Computed values

Formula	System	Method	Remark	Stable charge across the gap of GaSb [e]
Ga dangling bond (backed by two Sb and one O) with added H near the interface of Al2O3 on Ga-terminated GaSb(001)	0.0 Å inside GaSb from interface 1, the cation-terminated top GaSb (001) surface capped by Al2O3	DFT (r2SCAN)	one site in one model; shallow levels aren't counted; a lower structure may be missing	0.00